Calculated properties

trigonal NbSi2O6 (P-31m), at the lattice parameters of NbGe2O6 by WC => electronic DOS in a window of about ±0.2 eV centered on the Fermi energy 0.620 states/eV per atom
bilayer nickelate La326 by AM05 => electronic DOS in a window of about ±0.4 eV centered on the Fermi energy 0.664 states/eV per atom
MgSnSi2O7 (C2) by DFT (PBEsol) => threshold energy for strong absorption (10 per micrometer) 4.820 eV, R(589 nm) 8.822 %, refractive index n (λ = 589 nm) 1.845, absorption index k at 589 nm 0.000, refractive index n (λ = 193 nm) 1.826, absorption index k at 193 nm 0.323
rhombohedral antimony by SG4 => calculated band gap 0.0 eV; vs experimental value: Sb (amorphous): band gap = 0.1 eV
CdSnSi2O6 (R-3) by r2SCANh => calculated direct band gap 2.414 eV
Y2NOCl (P3m1) by DFT (PBEsol) => G_Hill 38.49 GPa, aggregate Young's modulus Y (VRH) 100.3 GPa, C11 175.1 GPa, C12 99.14 GPa, C13 39.02 GPa
cubic Pt3Cd7 (Im-3m) by SevenNet-0 (machine-learned potential) => G_Hill 14.86 GPa, aggregate Young's modulus Y (VRH) 41.68 GPa, C11 102.8 GPa, C12 54.85 GPa, C44 10.68 GPa, Voigt-Reuss-Hill Poisson ratio ν_VRH 0.402
tetragonal YCr2Si2 (I4/mmm), -2% (001) biaxial strain by DFT (PBEsol) => electronic DOS in a window of about ±0.2 eV centered on the Fermi energy 0.465 states/eV per atom, largest on-site spin moment 1.683 μB, total energy per atom referenced to zero strain 9.416 meV per atom, half-trace of the in-plane stress tensor (compression negative) -4.737 GPa
Ta4Mo (R-3m) by PET-OMat-S (machine-learned potential) => B_0 198 GPa
rhombohedral Cs5AuAs2 (R-3m) by r2SCAN meta-GGA => lowest optical-branch frequency at the BZ center (negative for an imaginary mode) 28.65 cm-1
tetragonal TiFePt2 (I4/mmm) by PET-OMat-S (machine-learned potential) => C44 113.2 GPa, Voigt-Reuss-Hill Poisson ratio ν_VRH 0.248, polycrystalline longitudinal sound velocity 4.532 km/s, polycrystalline transverse sound velocity 2.624 km/s, θ_D from the mean sound velocity 355.7 K
CaS2C2O6Br6 (R-3) by SOGGA (remark: doubtful) => directionally averaged hole effective mass (harmonic mean) 1.845 m₀
3C-SiC (F-43m), +1% biaxial strain in the (111) plane by DFT (PBEsol) => CBM effective mass 0.29 m₀; vs experimental value: unstrained SiC (3C, F-43m): electron mass = 0.32 m_e (conductivity)
trigonal TlNiInF6 (P312), at the lattice parameters of TlNiGaF6 by HSE06 hybrid DFT (remark: doubtful: the k-points may have missed a band edge, or a crossing of bands) => calculated band gap 4.9 eV
cubic Rh (rhodium) (Im-3m) by DFT-LDA (remark: doubtful: it includes the strain energy of another functional's geometry) => energy relative to fcc 412.2 meV per atom
cubic Cs2SnF6 (cesium hexafluorostannate) (Fm-3m) by r2SCAN meta-GGA (remark: without LO-TO splitting) => top zone-centre optical mode 559 cm-1
cubic Cs2LiInCl6 (Fm-3m) by TPSS => formation energy from the elements -1.7 eV atom⁻¹
tetragonal Sr2CoO2Cl2 (I4/mmm) by HSE06 hybrid DFT => largest on-site spin moment 2.694 μB
cubic LiTiIrSn (F-43m), at the lattice parameters of LiHfIrSn by r2SCAN meta-GGA => B_0 110 GPa
monoclinic NaLiV2Se3S (C2/m) by evGW0@r2SCAN => calculated band gap 0.8 eV
trigonal AlIn5P6 (P31m) by PET-MAD-S 1.6 (machine-learned potential) => G_Hill 32.87 GPa, aggregate Young's modulus Y (VRH) 84.79 GPa, C11 114.2 GPa, C12 49.70 GPa, C13 35.27 GPa, C33 135.9 GPa
Cd4Sb2Te (I4/mmm) by HSE06 hybrid DFT => electronic DOS in a window of about ±0.2 eV centered on the Fermi energy 0.430 states/eV per atom
cubic Cu7Cd (Fm-3m), pressure: 20 GPa by r2SCAN meta-GGA => average volume per atom 11 A^3/atom
rhombohedral CoNiGe2Si2 (R3m), pressure: 2.5 GPa by r2SCAN meta-GGA => ΔV/V -1.582 %
monoclinic Mg2CdZnTe4 (Cm) by HSE06 hybrid DFT => calculated band gap 2.4 eV
Zn3Cd3SSe5 (P3m1) by PET-OMat-S (machine-learned potential) => average volume per atom 26 A^3/atom
rhombohedral Sr8SnPbO12 (R-3), under uniaxial strain of +1% in the [11-20] direction by DFT (PBEsol) => median photon energy hν for optical transitions 7.880 eV, total energy per atom referenced to zero strain 0.432 meV per atom, uniaxial stress (tension positive) 0.988 GPa
rhombohedral GaTlF6 (R-3) by DFT (PBEsol) => C33 75.71 GPa, C44 42.23 GPa, Voigt-Reuss-Hill Poisson ratio ν_VRH 0.174, polycrystalline longitudinal sound velocity 3.172 km/s, polycrystalline transverse sound velocity 1.992 km/s, θ_D from the mean sound velocity 274.1 K
NiVO4 (C2/m), +1.5% uniaxial strain along [010] by HSE06 hybrid DFT => magnetization M 0.2 μ_B/atom
Cu3BrI2 (Imm2) by PET-OMat-S (machine-learned potential) => lowest optical-branch frequency at the BZ center (negative for an imaginary mode) 37.22 cm-1
tetragonal FePt4Zn (P4/mmm) by r2SCAN meta-GGA (remark: without LO-TO splitting) => top zone-centre optical mode 258 cm-1
cubic RuPtP (F-43m), +0.5% (110) biaxial strain by r2SCAN meta-GGA => electronic DOS in a window of about ±0.2 eV centered on the Fermi energy 0.332 states/eV per atom, mean magnitude of the group velocity on the Fermi surface 8.753 10⁵ m/s, total energy per atom referenced to zero strain 0.747 meV per atom, half-trace of the in-plane stress tensor (compression negative) 1.741 GPa